Calculated properties

We ran r2SCAN+U on rhombohedral Bi₂MnTiO₆ (R3) and found that its Pugh ratio (K/G) is 3.54, its longitudinal speed of sound is 4.08 km s⁻¹, its shear sound velocity is 1.85 km s⁻¹, its average speed of sound is 2.08 km s⁻¹, its Debye temperature TD is 263 K and its minimum lattice thermal conductivity is 0.78 W/m·K.

We ran r2SCAN + SOC on Mg4SnN4 (P-1) and found that its magnitude of the valence-band spin splitting is 0.00 meV, its valence-band spin-splitting coefficient α is 0.00 eV Å, its conduction-electron spin splitting is 0.00 meV and its spin-splitting strength α in the conduction band is 0.00 eV Å.

When monoclinic Sr₂AuBi₂ (C2/m) is calculated with r2SCAN+rVV10, the Fermi-level DOS including spin-orbit effects is 0.17 per eV per atom.

When cubic DySb (Fm3̄m) is calculated with r2SCAN+rVV10, the real permittivity ε′ at 633 nm is 8.0 and the ε2 at 633 nm is 12.